crystal  symmetry  method  result
KMn₃FeO₈  Cm, No. 8  r2SCAN+U  K 3p orbital occupancy per atom 6.0; occupied K 3p band center relative to the valence band maximum -12.46 eV; Mn 3d orbital occupancy per atom 4.8; occupied Mn 3d band center relative to the valence band maximum -4.32 eV; Fe 3d orbital occupancy per atom 5.6; occupied Fe 3d band center relative to the valence band maximum -5.57 eV
Ba₃YHf₂O₉  P3̄m1, No. 164  DFT (r2SCAN)  O 2p orbital occupancy per atom 5.1; barycentre of the filled part of the O 2p band referenced to the Fermi energy -1.50 eV
Fr2Pd3US6  Fmmm  r2SCAN+rVV10  Pd 4d orbital occupancy per atom 8.9; occupied Pd 4d band center relative to the valence band maximum -3.24 eV; U 6d orbital occupancy per atom 2.5; U 5f orbital occupancy per atom 2.8; occupied U 5f band center relative to the valence band maximum -0.88 eV; S 3p orbital occupancy per atom 4.6
SrMg₆Au₄  P6̄m2, No. 187  DFT (r2SCAN)  Au 5d orbital occupancy per atom 9.8; barycentre of the filled part of the Au 5d band referenced to the Fermi energy -5.04 eV
Ti₅AlTe₂  I4/mcm, No. 140  DFT (r2SCAN)  Ti 3d orbital occupancy per atom 3.1; barycentre of the filled part of the Ti 3d band referenced to the Fermi energy -1.49 eV; Al 3p orbital occupancy per atom 2.6; barycentre of the filled part of the Al 3p band referenced to the Fermi energy -2.71 eV; Te 5s orbital occupancy per atom 1.6; barycentre of the filled part of the Te 5s band referenced to the Fermi energy -13.26 eV
Pr₂Ni₁₂As₇  P6̄, No. 174  DFT (r2SCAN)  As 4p orbital occupancy per atom 3.8; barycentre of the filled part of the As 4p band referenced to the Fermi energy -4.84 eV
Cs₈AuI₃Br₄  R3̄m, No. 166  r2SCAN+rVV10  Cs 5p orbital occupancy per atom 6.0; occupied Cs 5p band center relative to the valence band maximum -7.30 eV; Au 5d orbital occupancy per atom 10; occupied Au 5d band center relative to the valence band maximum -0.86 eV; I 5p orbital occupancy per atom 5.8; occupied I 5p band center relative to the valence band maximum -0.81 eV
FrV(SO4)2  P-3  r2SCAN+U  V 3d orbital occupancy per atom 3.0; occupied V 3d band center relative to the valence band maximum -2.22 eV; S 3p orbital occupancy per atom 1.2; occupied S 3p band center relative to the valence band maximum -7.50 eV; O 2p orbital occupancy per atom 4.9; occupied O 2p band center relative to the valence band maximum -4.23 eV
HfNb₃Sn₂C₂  P3m1, No. 156  DFT (r2SCAN)  Sn 5p orbital occupancy per atom 2.7; barycentre of the filled part of the Sn 5p band referenced to the Fermi energy -3.63 eV; C 2p orbital occupancy per atom 3.2; barycentre of the filled part of the C 2p band referenced to the Fermi energy -4.51 eV
C₉H₁₂ClN₃O₄  P1̄, No. 2  r2SCAN+rVV10  C 2p orbital occupancy per atom 2.7; occupied C 2p band center relative to the valence band maximum -4.99 eV; H 1s orbital occupancy per atom 0.6; occupied H 1s band center relative to the valence band maximum -5.98 eV; O 2p orbital occupancy per atom 4.5; occupied O 2p band center relative to the valence band maximum -3.59 eV
V2RuRh3  P2/m  DFT (r2SCAN)  V 3d orbital occupancy per atom 3.8; barycentre of the filled part of the V 3d band referenced to the Fermi energy -1.99 eV; Ru 4d orbital occupancy per atom 7.2; barycentre of the filled part of the Ru 4d band referenced to the Fermi energy -3.00 eV; Rh 4d orbital occupancy per atom 8.2; barycentre of the filled part of the Rh 4d band referenced to the Fermi energy -3.21 eV
YCuAuIn  F4̄3m, No. 216  DFT (r2SCAN)  Y 4d orbital occupancy per atom 2.4; barycentre of the filled part of the Y 4d band referenced to the Fermi energy -2.62 eV; Cu 3d orbital occupancy per atom 9.8; barycentre of the filled part of the Cu 3d band referenced to the Fermi energy -2.85 eV; Au 5d orbital occupancy per atom 9.6; barycentre of the filled part of the Au 5d band referenced to the Fermi energy -5.06 eV
VO₂  P1, No. 1  r2SCAN+U  V 3d orbital occupancy per atom 2.9; occupied V 3d band center relative to the valence band maximum -3.74 eV; O 2p orbital occupancy per atom 4.9; occupied O 2p band center relative to the valence band maximum -4.18 eV
K₃NbO(PO₄)₂  P2₁/c, No. 14  DFT (r2SCAN)  O 2p orbital occupancy per atom 5.0; occupied O 2p band center relative to the valence band maximum -2.46 eV
TbNi2B2C  I4/mmm  DFT (r2SCAN)  C 2p orbital occupancy per atom 3.3; barycentre of the filled part of the C 2p band referenced to the Fermi energy -5.03 eV
Sr₃ZnGa₃  C2/m, No. 12  DFT (r2SCAN)  Zn 3d orbital occupancy per atom 10; barycentre of the filled part of the Zn 3d band referenced to the Fermi energy -7.21 eV; Ga 4s orbital occupancy per atom 1.5; barycentre of the filled part of the Ga 4s band referenced to the Fermi energy -5.93 eV; Ga 4p orbital occupancy per atom 3.0; barycentre of the filled part of the Ga 4p band referenced to the Fermi energy -1.54 eV
Ag₂P₂O₇  C2/c, No. 15  DFT (r2SCAN)  Ag 4d orbital occupancy per atom 9.4; occupied Ag 4d band center relative to the valence band maximum -3.03 eV; P 3p orbital occupancy per atom 1.1; occupied P 3p band center relative to the valence band maximum -6.06 eV; O 2p orbital occupancy per atom 5.0; occupied O 2p band center relative to the valence band maximum -3.87 eV
Y₂Pd₅Ga₅  Pmmm, No. 47  DFT (r2SCAN)  Ga 4p orbital occupancy per atom 2.3; barycentre of the filled part of the Ga 4p band referenced to the Fermi energy -3.48 eV
C₁₅H₁₈O₃S  P2₁, No. 4  r2SCAN+rVV10  S 3p orbital occupancy per atom 1.7; occupied S 3p band center relative to the valence band maximum -6.95 eV
Ag₂InSnS₄  Pmn2₁, No. 31  r2SCAN+rVV10  Ag 4d orbital occupancy per atom 9.8; barycentre of the filled part of the Ag 4d band referenced to the Fermi energy -3.82 eV; In 5s orbital occupancy per atom 1.0; barycentre of the filled part of the In 5s band referenced to the Fermi energy -7.42 eV; In 5p orbital occupancy per atom 1.6; Sn 5s orbital occupancy per atom 1.5
La₂Ir₄As₃P  P4̄m2, No. 115  DFT (r2SCAN)  As 4s orbital occupancy per atom 1.5; barycentre of the filled part of the As 4s band referenced to the Fermi energy -12.33 eV; As 4p orbital occupancy per atom 3.4; barycentre of the filled part of the As 4p band referenced to the Fermi energy -4.90 eV; P 3p orbital occupancy per atom 3.5; barycentre of the filled part of the P 3p band referenced to the Fermi energy -4.78 eV
BaAuSn₂Ge  I4mm, No. 107  DFT (r2SCAN)  Sn 5p orbital occupancy per atom 2.8; barycentre of the filled part of the Sn 5p band referenced to the Fermi energy -3.23 eV; Ge 4s orbital occupancy per atom 1.6; barycentre of the filled part of the Ge 4s band referenced to the Fermi energy -8.63 eV; Ge 4p orbital occupancy per atom 3.0; barycentre of the filled part of the Ge 4p band referenced to the Fermi energy -3.24 eV
Sb₅O₆(PO₄)  P2₁2₁2₁, No. 19  DFT (r2SCAN)  O 2p orbital occupancy per atom 5.0; occupied O 2p band center relative to the valence band maximum -3.15 eV
AgBiS₂  R3̄m, No. 166  r2SCAN+rVV10  Ag 4d orbital occupancy per atom 9.8; occupied Ag 4d band center relative to the valence band maximum -3.26 eV; Bi 6s orbital occupancy per atom 2.0; occupied Bi 6s band center relative to the valence band maximum -9.79 eV; Bi 6p orbital occupancy per atom 2.1; S 3p orbital occupancy per atom 4.8